| crystal | system | functional | remark | result |
|---|---|---|---|---|
| the reaction SiBrCl* → SiCl* + Br* on Si-terminated tetragonal MoSi2(112) | - | harmonic transition-state theory on r2SCAN+rVV10//rev-vdW-DF2 | the same calculation in rev-vdW-DF2 missed its lab check on barriers | log10 of the forward rate constant in s⁻¹ (200 °C) 10.1; log10 of the forward rate constant in s⁻¹ (300 °C) 10.5; log10 of the forward rate constant in s⁻¹ (400 °C) 10.8 |
| dissociation step *Rh(CH2CHCH2)2 → *Rh(CH2CHCH2) + *CH2CHCH2 on the (111) facet of Rh | - | harmonic transition-state theory on optB88-vdW//rev-vdW-DF2 | the same calculation in rev-vdW-DF2 missed its lab check on barriers | log10 of the forward rate constant in s⁻¹ (200 °C) 9.3; log10 of the forward rate constant in s⁻¹ (300 °C) 10.0; log10 of the forward rate constant in s⁻¹ (400 °C) 10.5; log10 of the backward rate constant in s⁻¹ (300 °C, per site at unit coverages) 7.9 |
| the reaction TiBr3* → TiBr2* + Br* on Si-terminated C49-TiSi2(021) (axes a < c < b) | - | harmonic transition-state theory on optB88-vdW//rev-vdW-DF2 | the same calculation in rev-vdW-DF2 missed its lab check on barriers; the surface itself rearranges | log10 of the forward rate constant in s⁻¹ (200 °C) 6.9; log10 of the forward rate constant in s⁻¹ (300 °C) 8.0; log10 of the forward rate constant in s⁻¹ (400 °C) 8.7 |
| dissociation of adsorbed SiHCH3 into adsorbed SiCH3 and H on W(110) | - | harmonic transition-state theory on RPBE//rev-vdW-DF2 | - | log10 of the forward rate constant in s⁻¹ (200 °C) 13.0; log10 of the forward rate constant in s⁻¹ (300 °C) 13.0; log10 of the forward rate constant in s⁻¹ (400 °C) 13.0; log10 of the backward rate constant in s⁻¹ (300 °C, per site at unit coverages) 9.2 |
| CH2NC(CH3)NC + O → CHNC(CH3)NC + OH reaction with all species adsorbed on Ni(111) | - | harmonic transition-state theory on rev-vdW-DF2 | this method missed its lab check on barriers | log10 of the forward rate constant in s⁻¹ (200 °C, per site at unit coverages) 1.9; log10 of the forward rate constant in s⁻¹ (300 °C, per site at unit coverages) 3.8; log10 of the forward rate constant in s⁻¹ (400 °C, per site at unit coverages) 5.2; log10 of the backward rate constant in s⁻¹ (300 °C, per site at unit coverages) 3.9 |
| the reaction CHNH* → HCN* + H* on Al-terminated Al3Ta(110) | - | harmonic transition-state theory on rev-vdW-DF2 | this method missed its lab check on barriers | log10 of the forward rate constant in s⁻¹ (200 °C) -0.9; log10 of the forward rate constant in s⁻¹ (300 °C) 1.5; log10 of the forward rate constant in s⁻¹ (400 °C) 3.2; log10 of the backward rate constant in s⁻¹ (300 °C, per site at unit coverages) 4.7 |
| dissociation step *Co(CH2CHCH2)(CO) → *Co(CH2CHCH2) + *CO on the (0001) facet of Co | - | harmonic transition-state theory on rev-vdW-DF2 | this method missed its lab check on barriers | log10 of the forward rate constant in s⁻¹ (200 °C) 11.1; log10 of the forward rate constant in s⁻¹ (300 °C) 11.4; log10 of the forward rate constant in s⁻¹ (400 °C) 11.5; log10 of the backward rate constant in s⁻¹ (300 °C, per site at unit coverages) 12.2 |
| dissociation of adsorbed CF3C(O)CC(O)CF2O into adsorbed CF2C(O)CC(CF3)O and O on Cu(111) | - | harmonic transition-state theory on RPBE//rev-vdW-DF2 | - | log10 of the forward rate constant in s⁻¹ (200 °C) -1.7; log10 of the forward rate constant in s⁻¹ (300 °C) 0.9; log10 of the forward rate constant in s⁻¹ (400 °C) 2.7; log10 of the backward rate constant in s⁻¹ (300 °C, per site at unit coverages) 11.0 |
| the reaction Ru(CH3CH(CH2)CH3)F4* → Ru(CH3C(CH2)CH3)F4* + H* on Al-terminated RuAl(100) | - | harmonic transition-state theory on optB88-vdW//rev-vdW-DF2 | the same calculation in rev-vdW-DF2 missed its lab check on barriers | log10 of the forward rate constant in s⁻¹ (200 °C) -6.2; log10 of the forward rate constant in s⁻¹ (300 °C) -2.8; log10 of the forward rate constant in s⁻¹ (400 °C) -0.5; log10 of the backward rate constant in s⁻¹ (300 °C, per site at unit coverages) -6.6 |
| dissociation step C2(a) → 2 C(a) on CoAl(110) with an outermost layer of Al and Co atoms | - | harmonic transition-state theory on RPBE//rev-vdW-DF2 | the program warned about an electronic state; the saddle has no imaginary mode on a rigid slab; the surface itself rearranges | log10 of the forward rate constant in s⁻¹ (200 °C) -3.1; log10 of the forward rate constant in s⁻¹ (300 °C) -0.4; log10 of the forward rate constant in s⁻¹ (400 °C) 1.6 |
| reaction RuCp2* + O* → Ru(cyclo[CCHCHCHCH])(Cp)* + OH* on Ru(0001) precovered with 5.0 O per nm² | 1.59 nm² cell | harmonic transition-state theory on optB88-vdW//rev-vdW-DF2 | the same calculation in rev-vdW-DF2 missed its lab check on clean surfaces' barriers; only an estimate, as no saddle converged; may be too fast, as any rise to the separated fragments isn't counted | log10 of the forward rate constant in s⁻¹ (200 °C, per site at unit coverages) 3.6; log10 of the forward rate constant in s⁻¹ (300 °C, per site at unit coverages) 5.2; log10 of the forward rate constant in s⁻¹ (400 °C, per site at unit coverages) 6.3 |
| reaction AlF* + H* → Al* + HF* on Al/Ni-terminated NiAl(110) | - | harmonic transition-state theory on rev-vdW-DF2 | this method missed its lab check on barriers; no saddle was found on the path | log10 of the forward rate constant in s⁻¹ (200 °C, per site at unit coverages) -11.6; log10 of the forward rate constant in s⁻¹ (300 °C, per site at unit coverages) -6.9; log10 of the forward rate constant in s⁻¹ (400 °C, per site at unit coverages) -3.6 |